Calculated properties

Calculations on TaPd9InGa [I4/mmm] with MACE-MPA-0 (machine-learned potential) yield a K0 of 166 GPa.
With PBEsol, we obtain for RhNiCuZn [F-43m] a K0 of 196 GPa.
Calculations on CuAl2-type Ta2Ni [I4/mcm] with r2SCAN yield a K0 of 231 GPa.
Calculations on In2AlGa3P4As2 [C2] with PET-OMAD-S (machine-learned potential) yield a K0 of 70 GPa.
With PET-OMAD-S (machine-learned potential), we obtain for Cu3AgGe2S6 [P1] a K0 of 76 GPa.
With PBEsol, we obtain for TaPt [Pmma] a K0 of 271 GPa.
With PBEsol, we obtain for GaB2P2Sb [P3m1] a K0 of 109 GPa.
With SevenNet-l3i5+D3(BJ) (machine-learned potential), we obtain for ScBi4SbTe9 [Cm] a K0 of 35 GPa.
With PBEsol, we obtain for Fe13Co3 [P4/mmm] a K0 of 206 GPa.
With PBEsol, we obtain for BiAlB2O6 [C2] a K0 of 30 GPa.
Calculations on Mg14YSc [P4/mmm] with PBEsol yield a K0 of 40 GPa.
With PET-MAD-S 1.6 (machine-learned potential), we obtain for TaW3Mo4 [Immm] a K0 of 200 GPa.
Calculations on BaMg2AgGa [I4mm] with r2SCAN yield a K0 of 39 GPa.
Calculations on TiWMoAl [F-43m] with PET-OMAD-S (machine-learned potential) yield a K0 of 192 GPa.
With SevenNet-0 (machine-learned potential), we obtain for Ba2IrO3 [Immm] a K0 of 71 GPa.
With PET-OMAD-S (machine-learned potential), we obtain for Rh2ZnIn5 [P42/m] a K0 of 92 GPa.
Calculations on Sn2GeSe3 [P3m1] with PET-OMAD-S (machine-learned potential) yield a K0 of 43 GPa.
Calculations on Nb6InS8 [P3] with HSE06 yield a K0 of 103 GPa.
With rVV10, we obtain for Hf2TaS4Se2 [C2/m] a K0 of 39 GPa.
With PET-OMat-S (machine-learned potential), we obtain for FeGa4In [I4/mcm] a K0 of 76 GPa.
With SevenNet-0 (machine-learned potential), we obtain for La2YLuO6 [P21/c] a K0 of 135 GPa.
With SevenNet-l3i5 (machine-learned potential), we obtain for LaRuCo2 [R3m] a K0 of 106 GPa.
With EAM (force field), we obtain for TaAg5Pt3 [Imm2] a K0 of 116 GPa.
Calculations on BaRhPt2Ga4 [R-3m] with MACE-MPA-0 (machine-learned potential) yield a K0 of 79 GPa.